Simulation summary

| crystal | symmetry | case | theory | remark | electron effective mass m* [m_e] |
|---|---|---|---|---|---|
| manganese telluride (MnTe) | #36 | [010] axis strained by +1.5%, remaining dimensions unchanged | PBEsol | doubtful | 1.03 |
| MoW3S2Se6 | - | free-standing 2D crystal, in-plane strain: -1%, biaxial | PBEsol | - | 1.18 |